Calculated properties

gaseous WCl5(PMe3)⁻, triplet, anion of: pentachloro(trimethylphosphine)tungsten / ωB97X-D3(BJ) / largest Cl–W–P bond angle 176 deg